{"formula": "HZO (HfZrO4)", "sg": "No. 7", "case": "(Al_Zr–Ti_Hf) defect complex, defect with net charge -1 in the polar orthorhombic polymorph, (001) planes occupied alternately by hafnium and zirconium", "xc": "DFT-r2SCAN", "Bader atomic charge at a single O site (distance to defect centre: 1.3 Å) [e]": -1.22, "Bader atomic charge at a single O site (distance to defect centre: 1.7 Å) [e]": -1.42, "Bader atomic charge at a single O site (distance to defect centre: 2.3 Å) [e]": -1.27, "Bader atomic charge at a single O site (distance to defect centre: 2.4 Å) [e]": -1.43, "Bader charge of one O atom 2.6 Å from the defect center (lower value of the 2 types at that distance) [e]": -1.42, "O QTAIM charge (single atom, 2.6 Å from the defect centre, higher-valued of 2 site types there) [e]": -1.26}
{"formula": "m-zirconium dioxide", "case": "Tc_Zr center, charge +3, atom: O with 1 Tc at 1.79 Å and 2 Zr at 2.31 to 2.36 Å, 1.8 Å from the defect", "xc": "DFT-r2SCAN", "O Bader charge q (ground state) [e]": -0.95, "Δq_Bader(O) relative to the pristine bulk [e]": 0.35}
{"formula": "monoclinic hafnia", "sg": "No. 14", "case": "(Nb_Hf–V_Hf) defect complex, q = -3", "xc": "DFT-r2SCAN", "Bader atomic charge at a single O site (distance to defect centre: 1.3 Å) [e]": -1.10, "Bader atomic charge at a single O site (distance to defect centre: 1.4 Å) [e]": -1.10, "average net Bader charge of 2 oxygen atoms at a distance of 2.5 Å from the defect centre [e]": -1.23, "Bader atomic charge at a single O site (distance to defect centre: 2.7 Å) [e]": -1.36, "Bader atomic charge at a single O site (distance to defect centre: 2.8 Å) [e]": -1.27, "Bader atomic charge at a single O site (distance to defect centre: 3.2 Å) [e]": -1.30}
{"formula": "α-cristobalite SiO2(101) with 4.9 single silanols per nm²", "case": "surface O atom (bonded to Si, and to Zr of the adsorbate; 0.4 Å below the adsorbate-free surface's top heavy atom) beside reacted Zr(OiPr)4 (turned into C12H29O4Zr (with H from the slab, on O)), coverage 0.61 per nm²", "xc": "r²SCAN on r²SCAN+rVV10 geometries", "remark": "other products may be lower", "ground-state QTAIM charge of O [e]": -1.53, "final-state Bader charge of O, including the core-hole charge [e]": -0.86}